First-principles data

According to r2SCAN, SnGe4C(010) surface (Cm, No. 8) (3.8 Å thick) has an E_vac − E_CBM of 4.03 eV.

At the r2SCAN level, a sheet of Mn3PtS8 (R-3m, No. 166) (2-layer) shows an E_vac − E_CBM of 5.55 eV.

At the r2SCAN level, FrNaH2(100) surface (P4/nmm, No. 129) (13.5 Å thick) shows an E_vac − E_CBM of 0.74 eV.

At the PBEsol level, SrGeF6(11-20) surface (R-3m, No. 166) (3.6 Å thick) shows an E_vac − E_CBM of 3.09 eV.

At the LDA level, Mg2Nb2O7(110) surface (C2/m, No. 12) (10.4 Å thick) shows an E_vac − E_CBM of 4.42 eV.

At the rVV10 level, In2F3(110) surface (C2/m, No. 12) (8.2 Å thick) shows an E_vac − E_CBM of 3.83 eV.

At the PBEsol level, the (010) surface of Rb2In2As2O (C2/m) (8.6 Å film) shows an E_vac − E_CBM of 3.27 eV.

According to rev-vdW-DF2, a sheet of TlCdFBr2 (P21/m, No. 11) (layer count 1) has an E_vac − E_CBM of 3.59 eV.

According to HLE16, Zr2N2O(100) surface (I4/mmm, No. 139) (12.0 Å thick) has an E_vac − E_CBM of 3.85 eV.

According to HISS, MgCdSSe(110) surface (P4/mmm, No. 123) (10.9 Å thick) (remark: doubtful: this k-mesh is coarse for a metal) has an E_vac − E_CBM of 4.36 eV.

At the vdW-DF-cx level, a sheet of Cu2CrSe4 (P-42m) (2 layers) shows an E_vac − E_CBM of 4.87 eV.

According to PBEsol, CsAuF6(11-20) surface (R-3m, No. 166) (4.0 Å thick) has an E_vac − E_CBM of 6.15 eV.

At the r2SCAN level, P substituting for S (site 2 of 5) in a sheet of ZrSn4S10 (1 in 20) (remark: doubtful) shows an E_vac − E_CBM of 5.98 eV.

At the WC level, a (001) film of ZrO2 (thickness ≈ 8 Å, S substituted for the outermost O) shows an E_vac − E_CBM of 5.19 eV.

At the r2SCAN level, a (11-20) film of GdCuO2 (approximately 7 Å thick, indexed in the ordered unit cell, with Ga on the outermost Gd sites) shows an E_vac − E_CBM of 3.47 eV.

At the HSE06 level, KNaGdTaO5(100) surface (P4/nmm, No. 129) (11.3 Å thick) shows an E_vac − E_CBM of 0.87 eV.